Relaxed structures from a DFT study of these cases:
- an N dangling bond (backed by two Ga and one Al) with added F near the interface of Si3N4 on the polar faces of Al0.25Ga0.75N
- an N dangling bond (backed by two Ga and one Al) near the interface of Si3N4 on the polar faces of Al0.25Ga0.75N

They can include metastable forms and reference structures, such as a clean host or a free molecule. Learned potentials proposed many of the starting structures, and made any amorphous part.

A periodic cell (Al20FGa55H20N146Si50, charge -1, net moment 1 μB), relaxed in HSE06:
292
Lattice="11.4786 0 0 -0.4415 11.4701 0 -0.3003 -0.2072 23.7841" pbc="T T T"
H 7.285 10.342 0.03
N 10.194 1.222 0.488
N 0.045 6.647 0.536
Al 0.84 10.251 0.614
N 9.176 4.422 0.685
N 10.479 9.688 0.7
N 6.992 1.99 0.815
N 3.838 2.727 0.845
N 0.75 3.547 0.847
N 6.09 5.039 0.773
N 4.305 11.077 0.781
N 8.311 7.386 0.93
N 5.232 8.06 0.937
N 1.629 0.485 1.04
N 3.096 5.824 0.981
N 7.468 10.435 1.017
N 2.083 8.933 1.092
Ga 8.745 2.508 1.252
Ga 10.159 7.891 1.339
Al 9.258 10.983 1.329
Ga 6.535 0.282 1.437
Al 0.389 1.715 1.392
Ga 5.688 3.202 1.408
Ga 10.955 4.897 1.401
Ga 7.838 5.588 1.448
Ga 1.782 7.071 1.407
Ga 3.369 0.896 1.459
Ga 2.582 4.107 1.467
Al 4.762 6.283 1.467
Ga 3.885 9.349 1.543
Ga 6.986 8.643 1.55
N 9.237 10.943 3.241
N 0.352 1.778 3.298
N 8.796 2.522 3.264
N 10.968 4.855 3.317
N 10.115 7.846 3.294
N 6.538 0.21 3.386
N 3.516 0.96 3.397
N 5.669 3.327 3.369
N 2.585 4.053 3.417
N 7.834 5.553 3.374
N 4.837 6.331 3.39
N 1.745 7.088 3.414
N 0.888 10.066 3.436
N 6.964 8.616 3.461
N 3.935 9.325 3.469
Ga 1.689 0.419 3.857
Ga 7.005 2.017 3.934
Al 3.053 5.823 3.938
Ga 10.588 9.657 3.909
Ga 10.104 1.244 3.951
Ga 3.91 2.754 3.998
Ga 0.81 3.53 3.978
Ga 9.211 4.291 3.955
Al 6.099 5.059 3.983
Ga -0.025 6.615 4.005
Ga 8.349 7.349 3.979
Al 5.236 8.079 4.033
Al 2.151 8.855 3.989
Ga 7.469 10.438 3.974
Ga 4.356 11.146 4.055
N 1.705 0.469 5.886
N 10.102 1.227 5.906
N 6.996 1.957 5.911
N 3.905 2.75 5.942
N 0.783 3.548 5.934
N 9.26 4.299 5.91
N 6.119 5.039 5.87
N 3.014 5.834 5.867
N 8.347 7.358 5.92
N 5.211 8.121 5.913
N 2.188 8.837 5.919
N 10.535 9.648 5.889
N 7.431 10.454 5.931
N -0.026 6.557 5.958
N 4.38 11.13 6.007
Al 6.557 0.211 6.539
Ga 8.77 2.497 6.517
Ga 5.676 3.255 6.538
Ga 2.578 4.047 6.53
Al 10.99 4.802 6.531
Ga 7.884 5.558 6.501
Ga 4.785 6.315 6.525
Al 1.734 7.091 6.494
Ga 10.124 7.878 6.537
Ga 6.99 8.643 6.511
Al 3.905 9.358 6.528
Ga 0.846 10.145 6.513
Ga 9.222 10.912 6.545
Ga 3.453 0.96 6.562
Ga 0.399 1.731 6.55
N 6.546 0.211 8.446
N 10.997 4.785 8.429
N 7.833 5.549 8.44
N 1.733 7.086 8.39
N 3.933 9.323 8.423
N 3.431 0.996 8.533
N 0.423 1.696 8.531
N 8.763 2.497 8.462
N 5.638 3.279 8.499
N 2.618 4.001 8.493
N 4.834 6.308 8.487
N 10.112 7.905 8.483
N 6.955 8.621 8.459
N 0.853 10.186 8.513
N 9.217 10.91 8.502
Ga 9.205 4.305 9.031
Ga -0.032 6.598 9.028
Ga 8.322 7.354 9.02
Al 5.23 8.084 9.033
Ga 10.096 1.23 9.108
Ga 6.987 1.994 9.096
Al 3.904 2.751 9.107
Ga 0.849 3.508 9.132
Al 6.113 5.027 9.056
Ga 3.027 5.809 9.096
Ga 2.158 8.854 9.103
Ga 7.435 10.404 9.09
Ga 4.317 11.128 9.065
Al 1.723 0.445 9.162
Ga 10.571 9.69 9.185
N 8.345 7.373 10.929
N 5.213 8.076 10.922
N 3.907 2.758 11.009
N 9.199 4.304 10.955
N 6.131 4.992 10.951
N 2.967 5.835 11.045
N -0.015 6.634 10.954
N 4.269 11.039 11.009
N 1.691 0.443 11.09
N 10.072 1.287 11.055
N 7.041 1.972 11.068
N 0.824 3.489 11.131
N 2.179 8.8 11.078
N 7.434 10.403 11.055
N 10.562 9.747 11.213
Ga 10.972 4.857 11.526
Ga 6.468 0.159 11.597
Al 0.358 1.7 11.645
Al 8.79 2.57 11.577
Ga 5.673 3.221 11.634
Ga 7.865 5.61 11.581
Ga 4.785 6.262 11.562
Ga 10.1 7.893 11.604
Ga 6.984 8.586 11.567
Al 3.926 9.256 11.602
Ga 3.478 0.958 11.705
Al 1.671 7.066 11.678
Ga 2.607 4.05 11.786
Ga 9.136 11.018 11.755
Ga 0.946 10.11 11.868
H 0.243 1.501 13.225
H 3.711 1.113 13.289
N 6.097 0.016 13.431
N 8.941 2.935 13.382
N 10.795 5.187 13.452
N 8.074 5.752 13.495
N 5.008 6.091 13.46
N 9.981 7.798 13.496
N 6.97 8.261 13.451
N 1.385 7.149 13.55
N 4.051 8.676 13.557
N 5.571 3.13 13.74
N 2.948 4.269 13.665
N 9.02 -0.005 13.812
N 1.574 9.824 13.82
H -0.019 4.524 13.878
Si 9.152 4.553 13.929
H 4.257 9.607 13.949
H 6.54 3.385 13.955
Si 8.384 7.394 14.005
Si 5.48 7.603 14.046
Si -0.222 6.828 14.113
Si 4.547 4.643 14.223
H 0.453 2.643 14.307
Si 2.376 8.338 14.323
H 9.32 10.976 14.364
Si 5.61 1.345 14.461
Si 6.956 11.187 14.495
Si 8.843 1.718 14.567
N 0.555 3.384 15.01
Si 2.174 3.898 15.132
Si 0.904 10.597 15.119
N 7.265 1.383 15.153
N 1.533 0.799 15.384
N 10.68 10.649 15.525
N 9.203 4.306 15.595
N 3.366 2.738 15.715
N 8.444 7.83 15.709
N 4.66 0.472 15.774
N 10.104 1.833 15.758
N 5.674 7.651 15.755
N 6.583 10.172 15.79
N -0.397 6.77 15.859
Si 10.617 3.451 16.027
N 4.694 4.831 15.954
N 2.797 8.042 16.014
Si -0.095 0.803 16.134
Si 3.025 1.177 16.155
H 9.037 5.094 16.205
N 1.941 5.247 16.257
Si 7.024 8.58 16.292
Si 9.792 7.562 16.735
Si 4.359 7.929 16.751
N 1.28 10.013 16.759
Si 5.264 10.864 16.782
H 6.414 2.06 16.933
Si 4.528 3.342 16.85
Si 0.484 5.744 17.007
Si 3.432 5.39 17.066
Si -0.371 10.197 17.151
N 4.235 9.575 17.381
N 11.065 4.206 17.468
Si 2.5 9.158 17.479
N 5.688 2.365 17.584
H 6.812 6.042 17.7
N 10.267 8.906 17.744
N -0.154 0.316 17.846
N 2.595 1.351 17.8
N 9.401 6.419 17.94
N 6.832 0.123 18.027
N 4.048 6.7 17.955
N 7.072 8.765 18.005
N 3.489 4 18.067
H 2.062 0.604 18.219
N 0.6 6.749 18.429
H 8.741 2.136 18.552
Si 7.933 5.987 18.654
Si 7.353 10.363 18.725
Si 2.676 2.723 18.815
Si 10.064 3.883 18.911
Si 5.898 1.286 19.017
N 9.658 2.203 18.981
N 8.357 4.425 19.208
Si 10.572 6.512 19.229
N 2.122 8.838 19.21
Si 10.373 0.672 19.281
N 8.958 10.674 19.328
Si 10.075 9.286 19.431
Si 6.498 8.119 19.571
Si 4.269 6.28 19.679
N 4.994 -0.052 19.813
N 1.304 3.024 19.84
Si 1.599 7.265 19.784
N 10.936 4.975 19.929
N 3.821 2.282 19.991
N 5.418 4.902 20.034
N 2.557 5.856 20.122
N 7.494 6.854 20.102
N 4.897 7.92 20.123
N 6.402 2.488 20.23
N 9.879 7.777 20.151
N 6.641 9.75 20.17
Si 7.103 4.06 20.304
N -0.046 9.92 20.256
N 2.139 0.311 20.387
Si 1.128 4.656 20.475
Si 1.687 10.05 20.496
Si 4.895 3.362 20.623
Si 3.773 0.71 20.673
Si 4.794 9.751 20.654
Si 1.128 1.587 20.927
H -0.43 10.611 20.905
N 10.984 0.937 21.006
Si 8.694 7.372 21.315
H 0.156 8.226 21.349
N 0.676 7.352 21.364
N 3.188 9.908 21.496
Si 7.267 10.092 21.77
N 8.384 0.274 22.029
N 7.348 4.33 22.042
N 0.774 4.834 22.186
N 9.549 6.035 22.212
N 8.205 8.741 22.171
N 4.074 0.938 22.349
N 4.511 3.641 22.278
N 5.55 10.156 22.262
H 7.579 0.815 22.357
Si 9.819 1.259 22.383
N 1.668 2.303 22.408
N 10.111 3.042 22.391
H 5.459 6.14 22.397
Si -0.16 6.25 22.496
Si 8.961 4.412 22.695
F 0.731 9.974 22.676
Si 5.761 4.752 22.802
Si 4.061 10.819 22.813
Si 3.423 2.408 22.91
Si 0.371 3.357 22.908
H 9.861 9.371 23.508
H 7.959 7.335 23.704
H 4.948 7.91 23.702

A periodic cell (Al20FGa55H20N146Si50, charge -2), relaxed in HSE06:
292
Lattice="11.4786 0 0 -0.4415 11.4701 0 -0.3003 -0.2072 23.7841" pbc="T T T"
H 7.309 10.333 0.032
N 10.215 1.218 0.482
N 0.052 6.632 0.533
Al 0.954 10.182 0.515
N 10.542 9.682 0.633
N 9.188 4.42 0.689
N 7.012 1.985 0.824
N 6.108 5.031 0.78
N 4.343 11.082 0.799
N 3.846 2.714 0.857
N 0.762 3.535 0.853
N 8.343 7.389 0.939
N 5.269 8.047 0.945
N 2.156 8.894 0.896
N 1.652 0.443 0.964
N 3.116 5.807 0.997
N 7.508 10.43 1.016
Ga 8.764 2.505 1.256
Ga 1.834 7.133 1.336
Ga 10.201 7.901 1.335
Al 9.308 10.965 1.312
Ga 6.559 0.271 1.442
Al 0.426 1.68 1.374
Ga 5.699 3.192 1.412
Ga 10.975 4.899 1.404
Ga 3.375 0.868 1.462
Ga 2.594 4.104 1.477
Ga 7.855 5.593 1.452
Al 4.775 6.283 1.471
Ga 3.841 9.318 1.492
Ga 7.003 8.641 1.552
N 9.248 10.941 3.232
N 0.373 1.773 3.285
N 8.811 2.521 3.269
N 10.977 4.857 3.321
N 10.126 7.855 3.294
N 6.55 0.21 3.392
N 3.515 0.96 3.402
N 5.68 3.326 3.374
N 2.592 4.051 3.427
N 7.844 5.553 3.379
N 4.849 6.331 3.396
N 1.753 7.096 3.401
N 6.976 8.618 3.467
N 3.94 9.327 3.453
N 0.871 10.103 3.541
Ga 1.694 0.419 3.9
Ga 10.123 1.238 3.941
Ga 7.016 2.015 3.933
Al 3.052 5.836 3.919
Ga 10.599 9.667 3.93
Ga 3.916 2.75 3.996
Ga 0.817 3.527 3.971
Ga 9.223 4.294 3.954
Al 6.106 5.061 3.983
Ga -0.003 6.627 3.991
Ga 8.363 7.354 3.975
Al 5.234 8.089 4.021
Al 2.143 8.874 3.952
Ga 7.482 10.439 3.969
Ga 4.357 11.133 4.039
N 1.713 0.491 5.925
N 10.109 1.227 5.905
N 7.002 1.959 5.915
N 3.913 2.752 5.946
N 0.784 3.55 5.935
N 9.265 4.3 5.913
N 6.124 5.04 5.874
N 3.019 5.834 5.864
N 8.35 7.356 5.922
N 5.218 8.123 5.911
N 2.199 8.833 5.92
N 10.518 9.646 5.918
N 7.434 10.457 5.932
N -0.023 6.56 5.958
N 4.383 11.132 6.005
Al 6.558 0.211 6.533
Ga 8.776 2.497 6.513
Ga 5.682 3.258 6.535
Ga 2.583 4.05 6.522
Al 10.996 4.808 6.526
Ga 7.888 5.559 6.498
Ga 4.786 6.319 6.515
Al 1.74 7.096 6.482
Ga 10.126 7.875 6.541
Ga 6.994 8.643 6.504
Al 3.906 9.359 6.518
Ga 0.851 10.143 6.476
Ga 3.464 0.964 6.569
Ga 0.401 1.739 6.561
Ga 9.222 10.914 6.552
N 6.546 0.212 8.446
N 10.998 4.786 8.43
N 7.834 5.549 8.442
N 1.733 7.086 8.389
N 3.935 9.325 8.423
N 3.436 0.999 8.544
N 0.42 1.7 8.545
N 8.764 2.498 8.463
N 5.639 3.28 8.502
N 2.619 4.002 8.494
N 4.835 6.31 8.486
N 10.111 7.902 8.492
N 6.955 8.622 8.459
N 0.854 10.187 8.508
N 9.215 10.914 8.513
Ga 9.205 4.306 9.027
Ga -0.03 6.599 9.027
Ga 8.32 7.356 9.019
Al 5.229 8.085 9.028
Ga 10.094 1.232 9.113
Ga 6.987 1.994 9.092
Al 3.904 2.753 9.107
Ga 0.85 3.511 9.132
Al 6.112 5.029 9.053
Ga 3.027 5.811 9.091
Ga 2.155 8.858 9.092
Ga 7.433 10.403 9.089
Ga 4.318 11.127 9.064
Al 1.723 0.443 9.156
Ga 10.575 9.691 9.177
N 8.339 7.373 10.931
N 5.208 8.076 10.922
N 3.904 2.761 11.012
N 9.196 4.304 10.955
N 6.128 4.992 10.951
N 2.964 5.836 11.046
N -0.019 6.634 10.956
N 4.267 11.037 11.011
N 1.689 0.443 11.092
N 10.068 1.288 11.062
N 7.037 1.972 11.069
N 0.821 3.491 11.135
N 2.174 8.801 11.078
N 7.429 10.402 11.059
N 10.559 9.747 11.215
Ga 10.968 4.857 11.525
Ga 6.464 0.159 11.599
Al 0.357 1.7 11.644
Al 8.785 2.57 11.577
Ga 5.67 3.222 11.634
Ga 7.862 5.609 11.579
Ga 4.782 6.263 11.562
Ga 10.095 7.894 11.602
Ga 6.977 8.586 11.568
Al 3.92 9.254 11.601
Ga 3.476 0.958 11.702
Al 1.667 7.069 11.679
Ga 2.603 4.052 11.787
Ga 9.133 11.016 11.754
Ga 0.942 10.11 11.871
H 0.244 1.504 13.224
H 3.715 1.115 13.288
N 6.09 0.016 13.433
N 8.931 2.934 13.383
N 10.786 5.186 13.452
N 8.065 5.749 13.494
N 5 6.09 13.462
N 9.969 7.796 13.495
N 6.957 8.258 13.453
N 1.376 7.15 13.552
N 4.039 8.673 13.56
N 5.562 3.131 13.743
N 2.94 4.268 13.668
N 9.01 -0.007 13.817
N 1.566 9.823 13.831
H -0.028 4.524 13.879
Si 9.143 4.552 13.929
H 6.532 3.384 13.961
Si 8.371 7.391 14.004
H 4.245 9.605 13.952
Si -0.232 6.828 14.112
Si 5.465 7.603 14.05
Si 4.537 4.643 14.227
H 0.446 2.642 14.307
Si 2.364 8.337 14.336
H 9.312 10.976 14.369
Si 5.598 1.343 14.463
Si 6.945 11.187 14.501
Si 8.833 1.716 14.568
N 0.546 3.384 15.009
Si 2.165 3.898 15.135
Si 0.901 10.592 15.135
N 7.255 1.384 15.154
N 1.528 0.796 15.389
N 10.677 10.646 15.531
N 9.194 4.305 15.595
N 3.353 2.737 15.721
N 8.426 7.824 15.707
N 4.649 0.47 15.775
N 10.098 1.832 15.752
N 5.652 7.655 15.76
N 6.566 10.17 15.793
N -0.409 6.769 15.857
Si 10.608 3.45 16.027
N 4.683 4.831 15.957
N 2.777 8.044 16.026
Si -0.103 0.801 16.136
Si 3.015 1.175 16.163
H 9.032 5.092 16.207
N 1.933 5.246 16.259
Si 7.007 8.577 16.295
Si 9.777 7.561 16.73
Si 4.334 7.936 16.757
N 1.273 10.012 16.782
Si 5.247 10.863 16.791
H 6.406 2.063 16.938
Si 4.516 3.343 16.855
Si 0.476 5.747 17.007
Si 3.421 5.391 17.073
Si -0.379 10.2 17.165
N 4.218 9.577 17.397
N 11.057 4.206 17.465
Si 2.481 9.165 17.541
N 5.678 2.369 17.586
H 6.805 6.04 17.699
N 10.24 8.908 17.731
N -0.166 0.325 17.843
N 2.595 1.345 17.809
N 9.392 6.414 17.934
N 6.812 0.127 18.024
N 4.035 6.702 17.962
N 7.057 8.765 18.006
N 3.479 3.999 18.072
H 2.106 0.583 18.255
N 0.594 6.753 18.425
H 8.71 2.143 18.609
Si 7.925 5.986 18.655
Si 7.332 10.368 18.722
Si 2.678 2.717 18.827
Si 10.056 3.884 18.911
Si 5.875 1.291 19.024
N 9.652 2.206 18.979
N 8.349 4.426 19.209
Si 10.566 6.511 19.224
Si 10.366 0.674 19.28
N 2.097 8.848 19.269
N 8.934 10.685 19.312
Si 10.04 9.286 19.416
Si 6.488 8.12 19.576
Si 4.258 6.283 19.69
N 4.992 -0.052 19.815
N 1.305 3.027 19.845
Si 1.588 7.274 19.794
N 10.932 4.975 19.924
N 3.827 2.263 19.992
N 5.406 4.898 20.037
N 2.545 5.86 20.129
N 7.483 6.851 20.101
N 9.863 7.774 20.136
N 4.89 7.92 20.131
N 6.4 2.49 20.231
N 6.637 9.75 20.171
N -0.099 9.944 20.216
Si 7.095 4.062 20.309
N 2.124 0.307 20.412
Si 1.123 4.659 20.478
Si 4.89 3.353 20.633
Si 3.763 0.682 20.691
Si 4.795 9.763 20.667
Si 1.617 10.051 20.662
H -0.506 10.636 20.85
Si 1.127 1.592 20.937
N 10.978 0.947 21.007
Si 8.689 7.368 21.313
H 0.072 8.192 21.295
N 0.646 7.355 21.355
N 3.216 9.936 21.512
Si 7.274 10.099 21.769
N 8.392 0.28 22.027
N 7.35 4.328 22.044
N 0.77 4.838 22.187
N 9.544 6.035 22.208
N 8.215 8.746 22.159
N 4.512 3.638 22.287
N 5.571 10.168 22.268
H 7.587 0.811 22.373
N 4.083 0.939 22.36
Si 9.824 1.263 22.389
N 1.673 2.312 22.412
N 10.116 3.046 22.394
H 5.462 6.133 22.403
Si -0.165 6.25 22.508
F 0.846 10.062 22.453
Si 8.964 4.412 22.701
Si 5.764 4.747 22.813
Si 4.084 10.824 22.838
Si 3.427 2.402 22.925
Si 0.378 3.361 22.917
H 9.864 9.348 23.464
H 7.984 7.33 23.713
H 4.971 7.89 23.71

A periodic cell (Al20FGa55H20N146Si50, net moment 2 μB), relaxed in HSE06:
292
Lattice="11.4786 0 0 -0.4415 11.4701 0 -0.3003 -0.2072 23.7841" pbc="T T T"
H 7.269 10.33 0.022
N 10.2 1.213 0.488
N 0.043 6.64 0.531
N 9.173 4.416 0.681
N 6.989 1.986 0.805
N 3.842 2.718 0.837
N 0.742 3.553 0.843
N 6.092 5.032 0.764
N 10.465 9.674 0.778
N 4.3 11.074 0.772
N 8.306 7.372 0.921
N 5.252 8.043 0.917
Al 0.817 10.176 0.908
N 3.11 5.794 0.96
N 7.456 10.428 1.009
N 1.644 0.52 1.125
N 2.141 8.873 1.074
Ga 8.735 2.514 1.248
Ga 10.14 7.863 1.342
Al 9.232 10.979 1.332
Ga 6.544 0.281 1.43
Al 0.317 1.785 1.408
Ga 5.699 3.209 1.403
Ga 10.943 4.905 1.396
Ga 7.833 5.581 1.444
Ga 1.789 7.021 1.382
Ga 3.467 0.924 1.485
Ga 2.583 4.095 1.466
Al 4.767 6.272 1.456
Ga 6.995 8.632 1.547
Ga 3.933 9.331 1.524
N 0.872 10.115 3.242
N 9.222 10.95 3.239
N 0.357 1.767 3.291
N 8.795 2.524 3.256
N 10.966 4.853 3.311
N 10.111 7.847 3.295
N 6.531 0.214 3.376
N 3.502 0.962 3.401
N 5.665 3.328 3.361
N 2.58 4.057 3.411
N 7.83 5.554 3.368
N 4.831 6.333 3.378
N 1.736 7.103 3.387
N 3.926 9.332 3.446
N 6.957 8.617 3.455
Ga 1.687 0.427 3.92
Ga 7.002 2.02 3.936
Al 3.049 5.835 3.932
Al 2.131 8.881 3.943
Ga 10.583 9.668 3.883
Ga 10.089 1.244 3.956
Ga 3.91 2.769 4.006
Ga 0.808 3.538 3.981
Ga 9.205 4.295 3.956
Al 6.095 5.063 3.981
Ga -0.031 6.615 4
Ga 8.341 7.35 3.982
Al 5.228 8.079 4.027
Ga 7.458 10.437 3.976
Ga 4.36 11.144 4.056
N 1.699 0.466 5.89
N 10.1 1.231 5.9
N 6.992 1.961 5.905
N 3.9 2.754 5.939
N 0.779 3.549 5.927
N 9.256 4.302 5.904
N 6.113 5.044 5.864
N 3.006 5.843 5.855
N -0.029 6.561 5.946
N 8.341 7.364 5.916
N 5.2 8.128 5.902
N 2.165 8.86 5.872
N 10.546 9.657 5.857
N 7.427 10.457 5.925
N 4.375 11.135 5.997
Al 6.555 0.215 6.541
Ga 8.765 2.502 6.52
Ga 5.675 3.261 6.541
Ga 2.574 4.056 6.533
Al 10.986 4.806 6.53
Ga 7.879 5.562 6.502
Ga 4.78 6.321 6.523
Al 1.727 7.104 6.48
Ga 10.12 7.884 6.527
Ga 6.982 8.646 6.511
Al 3.893 9.364 6.517
Ga 0.836 10.145 6.539
Ga 9.221 10.913 6.538
Ga 3.456 0.967 6.572
Ga 0.39 1.739 6.561
N 6.542 0.215 8.442
N 10.995 4.79 8.423
N 7.831 5.552 8.436
N 1.731 7.097 8.375
N 3.924 9.327 8.409
N 3.427 1 8.53
N 0.421 1.699 8.528
N 8.761 2.501 8.459
N 5.636 3.283 8.496
N 2.615 4.007 8.488
N 4.831 6.313 8.48
N 10.11 7.913 8.47
N 6.95 8.625 8.453
N 0.85 10.19 8.515
N 9.217 10.912 8.491
Ga 9.203 4.309 9.033
Ga -0.034 6.605 9.023
Ga 8.32 7.359 9.018
Al 5.225 8.089 9.03
Ga 10.092 1.232 9.11
Ga 6.985 1.997 9.098
Al 3.901 2.757 9.109
Ga 0.847 3.514 9.135
Al 6.111 5.032 9.057
Ga 3.023 5.816 9.093
Ga 2.157 8.857 9.109
Ga 7.433 10.407 9.089
Ga 4.314 11.129 9.066
Al 1.721 0.45 9.168
Ga 10.565 9.692 9.192
N 6.13 4.995 10.949
N -0.016 6.638 10.947
N 8.346 7.376 10.925
N 5.212 8.08 10.918
N 3.906 2.761 11.007
N 9.198 4.308 10.954
N 2.966 5.838 11.04
N 4.268 11.041 11.006
N 1.689 0.446 11.089
N 10.071 1.289 11.052
N 7.04 1.976 11.066
N 0.822 3.492 11.129
N 2.179 8.802 11.076
N 7.434 10.406 11.051
N 10.56 9.75 11.211
Ga 10.971 4.861 11.526
Ga 6.467 0.162 11.597
Al 0.356 1.702 11.648
Al 8.79 2.573 11.579
Ga 5.672 3.224 11.636
Ga 7.864 5.614 11.583
Ga 4.784 6.266 11.562
Ga 10.1 7.895 11.605
Ga 6.984 8.589 11.566
Al 3.928 9.259 11.605
Ga 3.477 0.961 11.707
Al 1.67 7.068 11.678
Ga 2.606 4.053 11.787
Ga 9.134 11.022 11.759
Ga 0.945 10.112 11.87
H 0.24 1.499 13.225
H 3.706 1.112 13.289
N 6.098 0.017 13.429
N 8.945 2.936 13.384
N 10.798 5.189 13.452
N 8.078 5.755 13.496
N 5.009 6.092 13.459
N 1.388 7.15 13.548
N 9.986 7.801 13.496
N 6.975 8.264 13.451
N 4.054 8.678 13.556
N 5.573 3.13 13.738
N 2.951 4.269 13.663
N 9.022 -0.005 13.809
N 1.575 9.825 13.816
H -0.016 4.525 13.876
Si 9.155 4.555 13.93
H 4.261 9.609 13.949
H 6.543 3.385 13.953
Si 8.39 7.397 14.007
Si 5.484 7.603 14.044
Si -0.218 6.829 14.114
Si 4.55 4.643 14.222
H 0.453 2.641 14.306
Si 2.38 8.338 14.319
H 9.321 10.975 14.362
Si 5.614 1.345 14.462
Si 6.958 11.186 14.492
Si 8.845 1.718 14.568
N 0.557 3.383 15.009
Si 2.175 3.897 15.129
Si 0.903 10.598 15.114
N 7.267 1.382 15.154
N 1.532 0.799 15.384
N 10.679 10.646 15.527
N 9.208 4.307 15.597
N 3.37 2.736 15.714
N 8.455 7.837 15.712
N 4.663 0.47 15.775
N 10.104 1.831 15.765
N 5.682 7.648 15.755
N 6.587 10.171 15.789
N -0.391 6.773 15.863
Si 10.62 3.45 16.026
N 4.697 4.828 15.954
N 2.804 8.04 16.009
Si -0.094 0.801 16.136
Si 3.026 1.176 16.152
H 9.044 5.096 16.206
N 1.944 5.244 16.257
Si 7.03 8.58 16.291
Si 9.8 7.566 16.742
Si 4.367 7.925 16.749
Si 4.531 3.338 16.85
N 1.284 10.013 16.752
Si 5.268 10.861 16.78
H 6.415 2.056 16.93
Si 0.487 5.742 17.006
Si 3.434 5.387 17.063
Si -0.367 10.191 17.148
N 4.24 9.571 17.38
N 11.069 4.202 17.47
Si 2.506 9.155 17.46
N 5.691 2.36 17.586
H 6.812 6.039 17.698
N 2.593 1.351 17.798
N 10.287 8.903 17.767
N -0.148 0.306 17.854
N 9.403 6.418 17.941
N 6.844 0.117 18.029
N 4.05 6.697 17.954
N 7.078 8.761 18.006
N 3.492 3.998 18.069
H 2.046 0.609 18.207
N 0.601 6.74 18.435
H 8.761 2.129 18.507
Si 7.934 5.984 18.651
Si 7.363 10.355 18.727
Si 2.676 2.721 18.812
Si 10.064 3.879 18.909
Si 5.911 1.279 19.012
N 9.656 2.197 18.982
N 8.359 4.422 19.205
Si 10.571 6.506 19.229
N 2.115 8.836 19.194
Si 10.37 0.668 19.277
N 8.969 10.664 19.344
Si 10.097 9.284 19.459
Si 6.501 8.115 19.567
Si 4.27 6.276 19.674
N 4.996 -0.058 19.813
Si 1.6 7.261 19.784
N 1.31 3.018 19.856
N 10.936 4.969 19.934
N 3.814 2.284 19.997
N 5.42 4.9 20.036
N 2.559 5.853 20.124
N 7.495 6.849 20.102
N 4.897 7.918 20.12
N 6.4 2.483 20.23
N 9.886 7.769 20.16
N 6.642 9.745 20.171
Si 7.103 4.055 20.296
N 2.14 0.308 20.371
N -0.032 9.888 20.351
Si 1.13 4.654 20.47
Si 1.705 10.049 20.458
Si 4.896 3.359 20.616
Si 4.793 9.74 20.646
Si 3.773 0.712 20.66
Si 1.125 1.574 20.923
N 10.982 0.931 21.002
H -0.406 10.593 20.989
Si 8.692 7.367 21.315
N 0.687 7.347 21.379
H 0.175 8.228 21.365
N 3.175 9.895 21.492
Si 7.265 10.08 21.769
N 8.381 0.265 22.033
N 7.345 4.324 22.038
N 0.778 4.821 22.186
N 9.548 6.025 22.213
N 8.199 8.73 22.178
H 7.573 0.812 22.346
N 4.062 0.928 22.345
N 4.507 3.636 22.274
N 5.542 10.145 22.261
Si 9.814 1.251 22.363
N 1.646 2.254 22.44
N 10.103 3.032 22.391
H 5.453 6.139 22.394
Si -0.161 6.24 22.485
Si 8.955 4.408 22.688
Si 5.76 4.751 22.79
Si 4.05 10.808 22.795
Si 3.427 2.403 22.897
Si 0.358 3.349 22.898
F 0.711 10.139 22.963
H 9.972 9.4 23.555
H 7.957 7.333 23.695
H 4.974 7.893 23.683
